formula	system	theory	remark	result
α-cristobalite SiO2(101) with 4.9 OCH3 per nm²	reaction SiMe3(NMe2) → SiMe3* + NMe2* (opening one of the surface's Si-O bonds; SiMe3(NMe2) = (dimethylamino)trimethylsilane), 1.63 nm² cell	r2SCAN+rVV10	this method missed its lab check on barriers; a lower path may exist; a lower, reacted state exists	activation barrier (from the adsorbed state) 3.05 eV
otherwise hydrogen-covered silicon (001)-(2×1) surface with SB steps in the rebonded configuration	reaction GeH3CH3(g) → GeH2CH3* + H* (dissociative adsorption) at two neighbouring rebonded atoms at a step's foot (bare Si and bare Si), lateral cell area of 4.73 nm²	HSE06-D3(BJ)//r2SCAN+rVV10	r2SCAN+rVV10 missed its lab check on barriers	activation barrier (from the adsorbed state) 0.15 eV; transition-state energy (relative to the separated reactants) -0.39 eV; reverse barrier 2.43 eV; overall barrier (largest rise from any state to a later one) 0.15 eV
Si0.5Ge0.5(100)(2×1) with one H per dimer atom	etch step (*Ge)Ge(OH)3 + H2O(g) + H2O(g) → *GeH + Ge(OH)4(g) + H2O(g) (H2O breaking the last Ge-Ge back bond, with a second H2O as the proton's relay; once the site has reacted with 2 H2O), A = 1.22 nm² per surface cell	HSE06-D3(BJ)//r2SCAN+rVV10	r2SCAN+rVV10 missed its lab check on barriers; a higher saddle may lie on the way; a lower path may exist; one random arrangement of the alloy	activation barrier (from the adsorbed state) 1.77 eV; transition-state energy (relative to the separated reactants) 0.80 eV; reverse barrier (from the adsorbed products) 1.34 eV
a-Si3N4 with 4.3 NH2/nm² and 4.3 NH/nm²	reaction C6H5S* + H2 → PhSH + H* at a full inhibitor layer of benzenethiol (bound by PhSH + NH2* → C6H5S* + NH3; 3.4 per nm²), slab cell with a surface area of 1.16 nm²	HSE06-D3(BJ)//r2SCAN+rVV10	r2SCAN+rVV10 missed its lab check on layers' densities and losses; its edge-sharing tetrahedra may be unusually reactive; one patch of a glass that a learned potential made; the slab has a lower form	activation barrier (from the adsorbed state) 2.28 eV; transition-state energy (relative to the separated reactants) 2.20 eV; reaction energy (from the separated reactants to the adsorbed products) 0.33 eV; reaction energy (from the separated reactants to the separated products) 1.18 eV; desorption energy of the gaseous product 0.86 eV